HSE06 run on wurtz-stannite ZnCu₂SiS₄ finished: birefringence at 248 nm from the HSE06 band structure = 0.194, HSE06 refractive index at 248 nm = 3.24
r2SCAN run on MgAg₂GeTe₄ (space group I-4), temperature: 300 finished: highest principal lattice thermal conductivity (LTC) at room temperature from an r2SCAN phonon BTE calculation = 1.11 W m⁻¹ K⁻¹, average lattice thermal conductivity κL at room temperature without isotope scattering (Boltzmann transport equation, r2SCAN) = 1.06 W m⁻¹ K⁻¹, four-phonon contribution to the total scattering rate of heat-carrying phonons at room temperature (BTE, r2SCAN) = 24.4 %, phonon mean free path at which the normalized cumulative κL reaches 0.5 (BTE with r2SCAN, T = 300 K) = 55.4 nm, a-axis lattice thermal conductivity at room temperature (r2SCAN, phonon BTE) = 1.03 W m⁻¹ K⁻¹, b-axis κl at room temperature obtained by solving the BTE with the r²SCAN functional = 1.03 W m⁻¹ K⁻¹
r2SCAN run on TaGe2 (space group P6222) finished: formation energy = -0.2 eV per atom
r2SCAN run on stannite ZnCu₂SiTe₄ (101) finished: surface energy = 0.4 J m-2